First-principles data

Compound & Case & Theory & Remark & Result \\
\hline
a-SiBCN containing 8 at.% H (Si$_{28}$B$_{24}$N$_{54}$C$_{8}$H$_{10}$ cell) & one triplet O2 molecule, bottleneck ring of one model cell (5 Si, 4 B, 1 C, 8 N), center-to-nearest-atom distance 1.67 Å in the undisturbed glass, minimum contact distance 1.85 Å (O···H) & r²SCAN on r²SCAN+rVV10 geometries & not checked against measurements; the glass is a bond-switching model; the search can miss sites where the gas takes an electron or reacts; for the intact gas, which may also react with the glass; another electronic state may be lower & gas permeation barrier, taken as the maximum insertion energy along the easiest path through the glass with respect to the free gas 0.56 eV; diffusion barrier (highest point on the lowest-barrier path through the glass, relative to the lowest-energy site) 0.68 eV \\
Si$_{32}$P$_{4}$O$_{74}$ model of phosphosilicate glass with one phosphorus atom per eight silicon atoms & one H2O molecule, diffusion bottleneck of a single cell, in an Si6P1O7 ring, centered 2.32 Å from the closest atom of the guest-free glass, closest contact d(H–O) = 2.05 Å & r²SCAN+rVV10 & not checked against measurements; the glass is a bond-switching model; one of the path's saddles is unconfirmed, so the barrier may be too low & gas permeation barrier, taken as the maximum insertion energy along the easiest path through the glass with respect to the free gas -0.01 eV; diffusion barrier (highest point on the lowest-barrier path through the glass, relative to the lowest-energy site) 0.60 eV; change in the permeation barrier due to zero-point motion 0.09 eV \\